Computed values

* O2 on the molybdenum (110) surface at an oxygen coverage of 3/8 monolayer (oxygen placed next to the pair): BEEF-vdW (VASP, free layers: 3, k points: 12, layers: 6) O2 dissociation barrier 0.00 eV, O2 dissociative adsorption energy -6.60 eV, work function before O2 arrives 5.26 eV
* O2 on (111)-oriented platinum strained by +2%, with an oxygen adlayer of 1/2 monolayer: r2SCAN (VASP) O2 dissociation barrier 1.3 eV, O2 dissociative adsorption energy -0.52 eV, work function before O2 arrives 6.08 eV